Computed values

According to r2SCAN, the 155Gd Mössbauer spectrum of orthorhombic PdGd (space group Cmcm, No. 63) has an isomer shift δ at the Gd site referred to a source embedded in SmPd₃ of 0.11 mm/s, a Gd quadrupole coupling constant of -1.06 mm/s, an EFG Vzz (Gd) of -2.40 ×10²¹ V/m² and an EFG asymmetry parameter η at the Gd site of 0.45.
At the r2SCAN level, monoclinic Cu₂RhLa₂ (space group C2/m, No. 12) shows an unscreened Drude ħω_p of 2.78 eV, a minimum Drude plasma frequency over polarization directions of 2.39 eV, an energy of the lowest plasmon mode of 10.99 eV, a plasmonic FOM (−Re ε/Im ε) at 633 nm of 0.04, an αs (opaque sample) of 43 % and a visible light transmittance of a 10 nm film of 26 %.
According to r2SCAN+rVV10, triclinic C₁₂H₁₂Br₂Cl₂CuN₂ (space group P1̄, No. 2) has a shortest H–C distance of 1.08 Å, a shortest N–C distance of 1.33 Å, a nearest-neighbour C–C distance of 1.38 Å, a shortest C–Cl distance of 1.73 Å, a shortest N–Cu distance of 1.97 Å and a shortest Cu–Br distance of 2.42 Å.
At the r2SCAN+U shifted to the HSE06 gap level, PbBi2NiO6 (space group R3) shows a direct absorption onset at α = 1 μm⁻¹ of 3.16 eV, a calculated absorption edge offset above Eg of 0.15 eV, a direct absorption onset at α = 10 μm⁻¹ of 3.35 eV, a direct optical absorption coefficient α at λ = 589 nm of 0.00 per μm and a maximum theoretical PV efficiency for a 0.5-micrometer-thick absorber (direct absorption only) of 3.0 %.
According to r2SCAN, Co2Ni3 (space group Fdd2) has an average Bader volume per Co atom of 10.5 Å^3 and an average Bader volume per Ni atom of 10.9 Å^3.
According to r2SCAN+rVV10, monoclinic RhCuF₅ (space group C2/c, No. 15) has a net magnetic moment μ of 0.00 μB per atom.
At the r2SCAN level, the 121Sb Mössbauer spectrum of monoclinic Pt₂LaSb₂ (space group P2₁/m, No. 11) shows an average Mössbauer isomer shift (IS) referenced to InSb of 0.83 mm/s.
At the r2SCAN level, tetragonal Zn₂AuLaGe (space group I4mm, No. 107) shows an unscreened Drude ħω_p of 4.72 eV, a minimum Drude plasma frequency over polarization directions of 4.51 eV, an energy of the lowest plasmon mode of 12.62 eV, an αs (opaque sample) of 44 %, a visible light transmittance of a 10 nm film of 21 % and a hyperbolic bandwidth of 0.00 eV.
According to r2SCAN+rVV10, C20H24N2O10 (space group P-1) has an enthalpy of formation of -0.46 eV per atom.
At the r2SCAN+rVV10 level, TlGeVTe3 (space group P21/m) shows an average Bader volume per Tl atom of 31.0 Å^3, an average Bader volume per Ge atom of 19.6 Å^3, an average Bader volume per V atom of 12.3 Å^3 and an average Bader volume per Te atom of 37.2 Å^3.
At the r2SCAN level, hexagonal CuNb₄C₂S (space group P6̄m2, No. 187) shows an EFG Vzz (Cu) of -5.05 ×10²¹ V/m², an EFG asymmetry parameter η at the Cu site of 0.00, an unsigned quadrupole coupling constant (QCC) of Cu of 26.8 MHz, a maximum copper nuclear quadrupole resonance (NQR) frequency of 13.4 MHz, an EFG Vzz (C) of 0.24 ×10²¹ V/m² and an EFG asymmetry parameter η at the C site of 0.00.
According to r2SCAN+rVV10, ZnAl2Te4 (space group P-42m) has a distance to the convex hull of 6 meV atom⁻¹, a cohesive energy of 3.29 eV per atom, a D_calc of 4.94 g/cm3 and a formation energy per atom including spin-orbit coupling of -0.535 eV per atom. Measurements on ZnAl2Te4 (phase not stated) find a density of 4.95 g/cm³ (defect chalcopyrite structure uncertain).
According to r2SCAN+rVV10 shifted to the HSE06 gap, orthorhombic GeAsSe (space group Pnna, No. 52) has a real part of the refractive index for E ∥ a at 589 nm of 3.43, a refractive index at 589 nm for light polarized along b of 3.43 and a real part of the refractive index for E ∥ c at 589 nm of 3.32.
According to r2SCAN+U+rVV10, triclinic TiTlNa₂Br₆ (space group P1, No. 1) has an electron effective mass mn* (density of states) of 4.0 m_e, an electron effective density of states (Nc) at room temperature of 2e+20 per cm³, a gap to the next-higher conduction band in the same spin channel of 0.02 eV, an energy of the opposite-spin conduction band minimum above the CBM of 0.66 eV, an effective hole mass of 3.0 m_e and a hole density-of-states effective mass of 2.1 m_e.
At the r2SCAN level, orthorhombic FeNb₂Hf (space group Cmcm, No. 63) shows a mean atomic volume of 17.3 Å³ per atom.
According to HSE06, orthorhombic SnCr₂PoO₈ (space group Cmmm, No. 65) has a calculated bandgap energy of 0.18 eV.
At the r2SCAN level, La3Pt2Sn3 (space group Cmcm) shows a mean atomic volume of 26.3 Å³ per atom.
According to r2SCAN, tetragonal ZnHfMg (space group P4/nmm, No. 129) has a 11 component of the elastic stiffness tensor in Voigt notation of 118 GPa, a 12 component of the elastic stiffness tensor in Voigt notation of 40.5 GPa, a 13 component of the elastic stiffness tensor in Voigt notation of 59.7 GPa, a 33 component of the elastic stiffness tensor in Voigt notation of 95.4 GPa, a 44 component of the elastic stiffness tensor in Voigt notation of 74.5 GPa and a 66 component of the elastic stiffness tensor in Voigt notation of 54.9 GPa.
At the r2SCAN level, orthorhombic GaCoFeMn (space group Pmmm, No. 47) shows a 4s-projected electron count per Ga site in the occupied bands of 1.3, a centroid of the occupied Ga 4s PDOS (EF = 0) of -7.62 eV, a 4p-projected electron count per Ga site in the occupied bands of 2.7 and a centroid of the occupied Ga 4p PDOS (EF = 0) of -3.99 eV.
At the r2SCAN level, tetragonal NiHf₂Si₂ (space group P4/mbm, No. 127) shows an enthalpy of formation of -0.78 eV per atom.
At the r2SCAN level, NiPt2Ge3 (space group C2/m) shows a shortest Ni–Ge distance of 2.43 Å and a shortest Pt–Ge distance of 2.52 Å.
At the r2SCAN+U level, tetragonal NiNd₂O₄ (space group I4/mmm, No. 139) shows a 5d-projected electron count per Nd site in the occupied bands of 1.3, an occupied Nd 5d band center relative to the valence band maximum of -3.82 eV, a 3d-projected electron count per Ni site in the occupied bands of 8.2, an occupied Ni 3d band center relative to the valence band maximum of -2.91 eV, a 2p-projected electron count per O site in the occupied bands of 5.0 and an occupied O 2p band center relative to the valence band maximum of -3.37 eV.
According to r2SCAN+rVV10, RbYGeSe3 (space group P21/m) has an average Bader volume per Rb atom of 28.1 Å^3, an average Bader volume per Y atom of 15.0 Å^3, an average Bader volume per Ge atom of 19.5 Å^3 and an average Bader volume per Se atom of 37.8 Å^3.
At the r2SCAN level, orthorhombic CrZrSi (space group Pnma, No. 62) shows an EFG Vzz (Zr) of -0.98 ×10²¹ V/m², an EFG asymmetry parameter η at the Zr site of 0.46, an unsigned quadrupole coupling constant (QCC) of Zr of 4.15 MHz, a maximum zirconium nuclear quadrupole resonance (NQR) frequency of 1.20 MHz, an EFG Vzz (Cr) of 1.25 ×10²¹ V/m² and an EFG asymmetry parameter η at the Cr site of 0.29.